DFT results

[r2SCAN+rVV10] acetylacetone (enol) adsorbed on bare monoclinic HfO2(-111), molecularly adsorbed at 0.76 per nm² (remark: at best metastable, as a reacted form is lower in r2SCAN+rVV10): length of the shortest adsorbate-to-surface C-Hf bond = 2.72 Å, length of the shortest adsorbate-to-surface O-Hf bond = 2.23 Å, length of the shortest adsorbate-to-surface C-O bond = 1.40 Å
[r2SCAN-D4//PBE0-D3(BJ)] the gas-phase reaction OsO3 → OsO2 + O (remark: not checked against measurements): bond dissociation energy at 298 K (as an enthalpy) = 613.4 kJ/mol
[PBE0-D3(BJ)//ωB97X-D3(BJ)] the gas-phase dissociative ionization e⁻ + GeMeI → GeMe + I⁺ + 2 e⁻ (remark: not checked against measurements): minimum energy thermochemically required for the reaction at 0 K = 13.31 eV
[r2SCAN+rVV10] ZrF₄(100) in the β phase, reaction Zr* + 4 F* + 2 C2H6(g) → Zr vacancy + ZrF2(C2H5)2(g) + 2 HF(g) at a top Zr atom (originally bonded to 6 F), 1.54 nm² supercell (remark: this method missed its lab check on which materials etch): overall reaction energy, normalised to the number of atoms removed = 8.42 eV